Simulation summary

| compound | space group | system | theory | remark | result |
|---|---|---|---|---|---|
| orthorhombic ordered Cu₃Si₀.₅Ge₀.₅ | No. 25 | - | DFT-r2SCAN | - | optical reflectivity at a wavelength of 589 nm 47.16 %; refractive index at a wavelength of 589 nm 2.754; 589 nm extinction coefficient 2.599; refractive index at a wavelength of 193 nm 1.489; 193 nm extinction coefficient 2.013 |
| monoclinic SbTeSe₃ | No. 11 | external pressure of 1.5 GPa | DFT-r2SCAN | doubtful: the cell's symmetry or starting geometry may have kept it from a lower structure | optical reflectivity at a wavelength of 589 nm 40.78 %; refractive index at a wavelength of 589 nm 2.846; 589 nm extinction coefficient 2.105; refractive index at a wavelength of 193 nm 1.196; 193 nm extinction coefficient 1.705 |
| tetragonal CaYPd₄Si₂P₂ | No. 99 | +3% axial strain along [110] at fixed cross-section | DFT-PBEsol | - | optical reflectivity at a wavelength of 589 nm 47.62 %; refractive index at a wavelength of 589 nm 2.670; 589 nm extinction coefficient 2.631; refractive index at a wavelength of 193 nm 1.833; 193 nm extinction coefficient 1.766 |
| tetragonal Lu₂Ni₄InSi₃ (lutetium nickel indium silicide) | No. 115 | lattice fixed to that of La₂Ni₄InSi₃ | DFT-r2SCAN | - | optical reflectivity at a wavelength of 589 nm 50.13 %; refractive index at a wavelength of 589 nm 2.480; 589 nm extinction coefficient 2.790; refractive index at a wavelength of 193 nm 1.456; 193 nm extinction coefficient 2.195 |
| tetragonal intermetallic VCrIr₆ | No. 123 | - | DFT-r2SCAN | - | optical reflectivity at a wavelength of 589 nm 65.08 %; refractive index at a wavelength of 589 nm 4.699; 589 nm extinction coefficient 4.621; refractive index at a wavelength of 193 nm 0.998; 193 nm extinction coefficient 2.285 |
| Ca2GeSe4 | Cmmm | on the lattice of Ca2SnSe4 | DFT-r2SCAN | - | optical reflectivity at a wavelength of 589 nm 19.05 %; refractive index at a wavelength of 589 nm 2.466; 589 nm extinction coefficient 0.415; refractive index at a wavelength of 193 nm 2.047; 193 nm extinction coefficient 2.088 |
| cubic molybdenum trichloride | No. 221 | external pressure of 1 GPa | DFT-r2SCAN | doubtful: two programs disagree under PBEsol | optical reflectivity at a wavelength of 589 nm 27.34 %; refractive index at a wavelength of 589 nm 0.360; 589 nm extinction coefficient 0.363 |
| tetragonal Al₄GaN₄As | No. 119 | uniaxial [001] strain of +1.5% | DFT-PBEsol | doubtful | optical reflectivity at a wavelength of 589 nm 7.349 %; refractive index at a wavelength of 589 nm 1.706; 589 nm extinction coefficient 0.206 |
| trigonal MoSn₂S₂Se₄ | No. 156 | external pressure of 1.5 GPa | rev-vdW-DF2 | - | optical reflectivity at a wavelength of 589 nm 39.72 %; refractive index at a wavelength of 589 nm 3.926; 589 nm extinction coefficient 1.336; refractive index at a wavelength of 193 nm 1.620; 193 nm extinction coefficient 2.395 |
| HfTiP | P-62m | +1% uniaxial strain along [11-20], other dimensions held | DFT-PBEsol | - | optical reflectivity at a wavelength of 589 nm 58.56 %; refractive index at a wavelength of 589 nm 2.708; 589 nm extinction coefficient 3.520; refractive index at a wavelength of 193 nm 2.126; 193 nm extinction coefficient 2.109 |
| V3SnO8 | P2 | - | DFT-PBEsol | - | optical reflectivity at a wavelength of 589 nm 19.62 %; refractive index at a wavelength of 589 nm 2.580; 589 nm extinction coefficient 0.153; refractive index at a wavelength of 193 nm 2.142 |
| hexagonal pentaniobium trisilicide | - | - | DFT-r2SCAN | - | optical reflectivity at a wavelength of 589 nm 56.96 %; refractive index at a wavelength of 589 nm 3.679; 589 nm extinction coefficient 3.507; refractive index at a wavelength of 193 nm 2.053; 193 nm extinction coefficient 2.194 |
| TiW2Mn | P4/nmm | +2.4% biaxial strain in the (001) plane | LAK | - | optical reflectivity at a wavelength of 589 nm 56.01 %; refractive index at a wavelength of 589 nm 4.090; 589 nm extinction coefficient 3.359; refractive index at a wavelength of 193 nm 1.169; 193 nm extinction coefficient 2.962 |
| hexagonal Hf₄CdC₂As | No. 187 | - | DFT-r2SCAN | - | optical reflectivity at a wavelength of 589 nm 44.11 %; refractive index at a wavelength of 193 nm 1.992; 193 nm extinction coefficient 1.771 |
| tetragonal intermetallic MgPdAu₆ | No. 139 | - | TPSS | - | optical reflectivity at a wavelength of 589 nm 59.26 %; refractive index at a wavelength of 589 nm 1.779; 589 nm extinction coefficient 3.121; refractive index at a wavelength of 193 nm 1.444; 193 nm extinction coefficient 1.493 |
| tetragonal CoGeOS | No. 129 | - | r2SCAN+rVV10 | - | optical reflectivity at a wavelength of 589 nm 40.66 %; refractive index at a wavelength of 589 nm 2.408; 589 nm extinction coefficient 2.149; refractive index at a wavelength of 193 nm 1.858; 193 nm extinction coefficient 0.914 |
| hexagonal Sc₃SiN₂ | No. 194 | external pressure of 6 GPa | DFT-r2SCAN | - | optical reflectivity at a wavelength of 589 nm 49.00 %; refractive index at a wavelength of 589 nm 2.441; 589 nm extinction coefficient 2.703; refractive index at a wavelength of 193 nm 2.071; 193 nm extinction coefficient 1.793 |
| SnAsTe3 | P21/m | - | DFT-r2SCAN | - | optical reflectivity at a wavelength of 589 nm 54.13 %; refractive index at a wavelength of 589 nm 4.199; 589 nm extinction coefficient 3.096; refractive index at a wavelength of 193 nm 0.896; 193 nm extinction coefficient 1.947 |
| TiNbAl6 | Cmme | - | DFT-r2SCAN | - | optical reflectivity at a wavelength of 589 nm 51.80 %; refractive index at a wavelength of 589 nm 4.511; 589 nm extinction coefficient 2.658; refractive index at a wavelength of 193 nm 1.232; 193 nm extinction coefficient 3.267 |
| tetragonal PtNi₃Ge₂ (platinum nickel germanide) | No. 99 | - | SCAN | - | optical reflectivity at a wavelength of 589 nm 53.02 %; refractive index at a wavelength of 589 nm 3.232; 589 nm extinction coefficient 3.100; refractive index at a wavelength of 193 nm 1.630; 193 nm extinction coefficient 1.993 |
| monoclinic ordered HgGeSe₀.₅S₀.₅ | No. 11 | - | DFT-PBEsol | - | optical reflectivity at a wavelength of 589 nm 58.27 %; refractive index at a wavelength of 589 nm 3.947; 589 nm extinction coefficient 3.655; refractive index at a wavelength of 193 nm 0.923; 193 nm extinction coefficient 1.876 |
| trigonal HfTaSi₂C₄ | No. 156 | - | DFT-r2SCAN | - | optical reflectivity at a wavelength of 589 nm 26.12 %; refractive index at a wavelength of 589 nm 2.767; 589 nm extinction coefficient 0.889; refractive index at a wavelength of 193 nm 2.769; 193 nm extinction coefficient 2.127 |
| hexagonal intermetallic Mg₄Pt₂GaPb | No. 187 | - | DFT-r2SCAN | - | optical reflectivity at a wavelength of 589 nm 55.02 %; refractive index at a wavelength of 589 nm 3.095; 589 nm extinction coefficient 3.280; 193 nm extinction coefficient 1.940 |
| tetragonal intermetallic Ti₃Au₅ | No. 123 | - | DFT-PBEsol | - | optical reflectivity at a wavelength of 589 nm 47.59 %; refractive index at a wavelength of 589 nm 3.361; 589 nm extinction coefficient 2.575; refractive index at a wavelength of 193 nm 1.316; 193 nm extinction coefficient 2.670 |